Calculations on a complex of tellurium on a lattice site and gold on a lattice site in Si (charge 0, spin 1/2, about Cs symmetry, nucleus: Si with 4 Si at 2.32 to 2.36 Å, 3.84 Å from the atom with the most spin, mean of 2 alike) with DD-PBE0 on HSE06 geometries (remark: the isotropic part lacks core polarization) yield an isotropic ²⁹Si hyperfine coupling a of -18.3 MHz and an axial ²⁹Si hyperfine coupling b (A∥ = a + 2b) of -2.64 MHz.

With PBEsol on HSE06 geometries, we obtain for a complex of a carbon monovacancy and a vanadium atom occupying a silicon lattice site in 4H-SiC (P6_3mc) (4H polytype, charge -2, spin 1/2, on the hexagonal site of C and the quasi-cubic site of Si, about Cs symmetry, nucleus: Si with 3 C at 1.91 to 1.92 Å and 1 V at 2.49 Å, 2.49 Å from the atom with the most spin) (remark: the isotropic part lacks core polarization) an isotropic ²⁹Si hyperfine coupling a of 57.7 MHz and an axial ²⁹Si hyperfine coupling b (A∥ = a + 2b) of 4.34 MHz.